Task: estimate the r²SCAN+rVV10 result for C12H9O3PSe in R3c.
Answer: splitting of the top two valence bands 0.00 eV

Q: What does r²SCAN give for HgZn2NpO6 in P-1?
A: The magnitude of m_s(Np) with SOC is 0.88 Bohr magnetons.

Task: estimate the r²SCAN result for Sc2Zr3Ni4 in P21/c.
Answer: average Sc Bader charge 1.53 e, average Zr Bader charge 1.22 e and average Ni Bader charge -1.68 e

Task: estimate the r²SCAN result for SrBiGaO4 in Cmcm.
Answer: volume 16 Å3/atom

Task: estimate the r²SCAN+rVV10 shifted to the HSE06 gap result for Ga2GeTe4 in I-4.
Answer: static refractive index n(0) 3.35, electronic dielectric constant 11.2, refractive index at 589 nm 3.21, zero-frequency electronic birefringence Δn(0) 0.304, birefringence (λ = 589 nm) 0.275 and direct optical absorption onset E_onset at 1 μm⁻¹ 1.62 eV

Task: estimate the r²SCAN result for SrSc4Ni5 in P4/mmm.
Answer: resistivity–mean free path product along the worst axis 33.4 ×10⁻¹⁶ Ω m²

Q: What does r²SCAN give for LaGa4Am3O12 in Pm?
A: The oxygen 2p occupation number per atom is 4.9 and the barycentre of the filled part of the O 2p band referenced to the valence band edge E_v is -3.90 eV.

Q: What does HSE give for Rb3Ca4F12 in Im-3?
A: The computed band gap in one spin channel is 9.03 eV.